## In2N7Sc5 [C2/m]
r2SCAN results
energy of formation: -1.54 eV per atom

## ordered In0.5Ga0.5As [P3m1], +1.5% biaxial strain in the (11-20) plane
PET-MAD-S 1.6 (machine-learned potential) results
energy relative to the unstrained cell: 4.293 meV/atom
mean in-plane stress, positive in tension: 1.762 GPa

## C3Si2Ti [P6_3mc]
PBEsol results
bulk modulus: 199 GPa

## S4SnZr [P2/m]
PET-OMAD-S+D3(BJ) (machine-learned potential) results
bulk modulus: 43 GPa

## Ge3C5 [Cm], at 1.5 GPa
rev-vdW-DF2 results
longest distance from C to its first shell of neighbours: 1.766 Å
change in volume: -2.855 %

## AuSn2 [Fm-3m]
PBEsol results
density: 9.689 g/cm³
mean distance to the nearest neighbour: 2.892 Å
lattice constant a: 6.678 Å
mean distance from the Au site to its 8 nearest neighbours: 2.892 Å
measured: AuSn2 (ε, orthorhombic, Pbca): density = 10.07 g/cm³

## Au3Se2 [P-42_1m]
PET-MAD-S 1.6 (machine-learned potential) results
energy of formation: 0.15 eV per atom

## Al2LaO6Y [I-42m], +1.6% uniaxial strain along [100], other dimensions held
PBE results
energy relative to the unstrained cell: 2.526 meV/atom
uniaxial stress, positive in tension: 5.008 GPa

## As2AuCoS2 [P2_1], +1.5% biaxial strain in the (010) plane
PBE results
theoretical band gap: 0.00 eV

## Fe2CoNi [P4mm], +0.75% uniaxial strain along [100]
PBEsol results
net moment: 1.81 μB per atom

## ordered Sr0.5Ca0.5RuO3 [I-42m], +3% uniaxial strain along [100], other dimensions held
PBE results
mean distance to the nearest neighbour: 2.112 Å
shortest distance from Sr to its first shell of neighbours: 2.591 Å
longest distance from Sr to its first shell of neighbours: 2.830 Å

## In2Zn3 [R-3m]
PBEsol results
density of states within about 0.2 eV of the Fermi level: 0.313 states/eV per atom

## ordered In0.5Ga0.25Al0.25P [Cm], -3% biaxial strain in the (001) plane, other dimensions held
GFN1-xTB (tight binding) results
energy relative to the unstrained cell: 23.66 meV/atom
mean in-plane stress, positive in tension: -5.678 GPa

## CuInSe2 [Pmn2_1], +1% biaxial strain in the (010) plane
PBE results
longest distance from Se to its first shell of neighbours: 2.719 Å
strain normal to the (010) plane: -0.800 %

## LiBr [Fm-3m], on the lattice of LiCl
PBE results
remark: without LO-TO splitting
top optical phonon: 268 cm⁻¹
measured: LiBr (NaCl structure, Fm-3m): zone-centre TO phonon = 179 cm⁻¹ (film, 200 K, infrared transmission)

## O2Zr [P4_2/nmc]
PBE0@PBE results
theoretical band gap: 6.80 eV
measured: band gap = 5.8 eV (tetragonal)

## PtS3SeTi, ultrathin sheet, on the lattice of SnPtS3Se
r2SCAN results
remark: doubtful
ionization potential: 6.49 eV

## LiCuSi [P-62m]
SevenNet-0 (machine-learned potential) results
remark: without LO-TO splitting
top optical phonon: 413 cm⁻¹

## ordered TiVSi1.5Ge0.5 [Pmm2], -1.5% uniaxial strain along [001]
PBEsol results
lattice constant a: 3.492 Å
lattice constant b: 4.291 Å
lattice constant c: 7.300 Å
density: 5.382 g/cm³
mean distance to the nearest neighbour: 2.489 Å
shortest distance from Ti to its first shell of neighbours: 2.521 Å

## Al6CoNi2 [I4/mmm]
PBEsol results
volume: 14.9 Å³ per atom

## ordered W0.5Mo0.5S2 [P-6m2], +0.5% uniaxial strain along [0001]
rev-vdW-DF2 results
volume: 18.0 Å³ per atom

## Ni2AgCuAl2 [Amm2]
PBEsol results
lattice constant a: 4.024 Å
lattice constant b: 5.203 Å
lattice constant c: 8.552 Å
density: 6.357 g/cm³
mean distance to the nearest neighbour: 2.420 Å
shortest distance from Al to its first shell of neighbours: 2.387 Å

## δ-NNb
PBE results
remark: without LO-TO splitting
top optical phonon: 378 cm⁻¹

## ordered K0.5Na0.5Ta0.5Nb0.5O3 [Pmmm]
WC results
theoretical smallest direct gap: 1.824 eV